First-principles data

We ran DFT-HSE06 on RuCoPbO₆ (P312) (remark: doubtful) and found that its elastic constant C44 is 80.81 GPa, its Poisson's ratio (Hill average) is 0.315, its longitudinal speed of sound in a polycrystal is 6.254 km/s, its transverse speed of sound in a polycrystal is 3.249 km/s and its elastic Debye temperature is 488.0 K.
When HfZr₂PbO₈ (I4̄2m) (pressure: 7.5 GPa) is calculated with DFT-r2SCAN, the lattice constant a is 5.087 Å, the lattice constant c is 10.43 Å, the density is 8.568 g/cm³, the mean distance to the nearest neighbour is 2.071 Å, the shortest distance from O to its first shell of neighbours is 2.066 Å and the longest distance from O to its first shell of neighbours is 2.102 Å.